Computed values

solid Mo(C5H5)(allyl)(CO)2, molecular lattice, sp. gr. P21/c, primitive-cell Z = 8, hypothetical packing borrowed from the Cr congener, ordered version of a disordered structure | rev-vdW-DF2 (remark: this method missed its lab check on differences between like compounds; this functional's sublimation energies depend on the pseudopotentials) | static sublimation energy without vibrational contributions: 95.2 kJ/mol | ΔH_sub(298 K) estimated as ΔE_static − 2RT: 90.2 kJ/mol | E(unrelaxed isolated molecule) − E(crystal per molecule): 98.4 kJ/mol | ΔE_intra (crystal conformation → relaxed gas-phase conformation): -3.2 kJ/mol